DFT results

gas-phase reaction Mo(MeCp)(CO)(NO) + SiH(OSiH3)3 → MoH(Si(OSiH3)3)(MeCp)(CO)(NO), second reactant: a molecular model of a hydride; surface modeled: silica / ωB97X-D3(BJ) (remark: the bond is only partly broken in the product) / 298 K reaction entropy at 1 bar: -206.6 J/(mol K) / ΔZPE of reaction: 3.5 kJ mol⁻¹